crystal, symmetry, case, measured, functional, band gap in RPBE [eV]
LiH2AsO4, Fdd2, compare: mixture, -, RPBE, 3.64
Li2ZnGe3, Pna21, compare: mixture, -, RPBE, 0.00
half-Heusler YNiBi, F-43m, compare: mixture, -, RPBE, 0.22
BaHF, P4/nmm, compare: mixture, -, RPBE, 3.66
BaIr2P2, I4/mmm, compare: structure, -, RPBE, 0.00
PbP2O7, P212121, compare: mixture, -, RPBE, 1.29
ZrBe2, P6/mmm, compare: mixture, -, RPBE, 0.00
B1 ThC, -, compare: elements, "band gap = 0 eV (a metal, no gap)", RPBE, 0.00
Be2SiS4, I-42m, compare: mixture, -, RPBE, 3.01
Li2PbSn2, Cmmm, compare: mixture, -, RPBE, 0.00
Ti2B2O, P-6m2, compare: mixture, -, RPBE, 0.00